Simulation summary

With DFT-HSE06, we obtain for vanadium incorporated on the Zr sublattice in tetragonal zirconium oxide (remark: a charge may not be stable; this method missed its lab check on levels) an emission width at 300 K (hole capture at charge -1) of 0.75 eV.

Calculations on B_Mg in magnesia (Fm-3m, no. 225) with DD-RSH-CAM (remark: this method missed its lab check on levels) yield an emission width at 300 K (hole capture at charge 0) of 1.08 eV.

With DD-RSH-CAM, we obtain for Fe_Si in alpha-trisilicon tetranitride (at the 6c position, 4 × N at ⟨d⟩ = 1.74 Å) (remark: this method missed its lab check on levels) an emission width at 300 K (hole capture at charge -2) of 0.67 eV.

With DFT-HSE06, we obtain for W_Y in Al3 N4 Y1 (Cm, no. 8) (ordered alloy) an emission width at 300 K (electron capture at charge +3) of 0.63 eV.